We ran r²SCAN on Na$_{3}$PbF$_{7}$ (space group Cm) and found that its electron density of states mass is 0.89 m_e, its effective density of conduction states at 300 K is 2.1e+19 per cm³, its distance to the next conduction band is 4.89 eV, its hole mass is 4.6 m_e, its hole density of states mass is 6.0 m_e and its effective density of valence states at 300 K is 3.7e+20 per cm³.
When Y$_{6}$CuZn$_{5}$ (space group Cmmm) is calculated with r²SCAN, the nearest neighbours (Y–Cu) is 3.04 Å and the nearest neighbours (Y–Zn) is 3.05 Å.
We ran r²SCAN on Ti$_{6}$IrSb (space group Pm$\bar{3}$) and found that its log moment slope with log volume is 15.0 and its hydrostatic bulk modulus is 145 GPa.
When MgFeV(P$_{2}$O$_{7}$)$_{2}$ (space group P1) is calculated with r2SCAN+U, the mean Bader basin volume (Mg) is 5.1 Å³, the mean Bader basin volume (Fe) is 8.7 Å³, the mean Bader basin volume (V) is 8.0 Å³, the mean Bader basin volume (P) is 2.8 Å³ and the mean Bader basin volume (O) is 15.7 Å³.
We ran r²SCAN on Sc6PSe2S3 (space group C2/m) and found that its width of hyperbolic range is 0.00 eV and its mean interband ε2 from 800 to 2500 nm is 28.
When ZrCoNiGa (space group F$\bar{4}$3m) is calculated with r²SCAN, the net moment is 0.50 μB/atom.
When Zr$_{3}$O (space group P6$_{3}$22) is calculated with r²SCAN, the colour CIELAB (L*) is 78, the colour CIELAB (a*) is -3, the colour CIELAB (b*) is 0.00 and the colour CIELAB (C*) is 3.
When Nd4MgIr (space group F-43m) is calculated with r²SCAN, the states at the Fermi level per eV per atom of its element (Nd 5d) is 0.86 and the states at the Fermi level per eV per atom of its element (Ir 5d) is 0.18.